{"formula": "RaCoN3", "sg": "C2/m, no. 12", "xc": "PET-MAD-S 1.6 (machine-learned potential)", "remark": "without LO-TO splitting", "highest Γ-point phonon frequency [cm⁻¹]": 1789}
{"formula": "Zr5RuFe4", "sg": "P4/mmm, no. 123", "xc": "r²SCAN", "remark": "doubtful; without LO-TO splitting", "highest Γ-point phonon frequency [cm⁻¹]": 239}
{"formula": "Rh2CuAl3", "sg": "P4/mmm, no. 123", "xc": "PET-OMat-S (machine-learned potential)", "remark": "without LO-TO splitting", "highest Γ-point phonon frequency [cm⁻¹]": 354}
{"formula": "Cu2CdSiS3Se", "sg": "Cm, no. 8", "xc": "PBEsol", "remark": "without LO-TO splitting", "highest Γ-point phonon frequency [cm⁻¹]": 488}
{"formula": "Sn5BiSe6", "sg": "C2/m", "xc": "PET-OMat-S (machine-learned potential)", "remark": "without LO-TO splitting", "highest Γ-point phonon frequency [cm⁻¹]": 130}
{"formula": "Co2NiCu", "sg": "I-4m2, no. 119", "xc": "PBEsol", "remark": "without LO-TO splitting", "highest Γ-point phonon frequency [cm⁻¹]": 281}
{"formula": "Zr2PtNi2", "sg": "P4/mbm, no. 127", "xc": "MACE-MPA-0 (machine-learned potential)", "remark": "without LO-TO splitting", "highest Γ-point phonon frequency [cm⁻¹]": 248}
{"formula": "NiSnSb", "sg": "Pmn21, no. 31", "xc": "PBEsol", "remark": "without LO-TO splitting", "highest Γ-point phonon frequency [cm⁻¹]": 245}